First-principles data

PBEsol run on CaSrRu2O6 (Amm2) finished: DOS within ~0.2 eV of EF = 0.681 states/eV per atom, electron spin polarization in an energy window around EF = 0.38 %, maximum local spin moment = 0.044 Bohr magnetons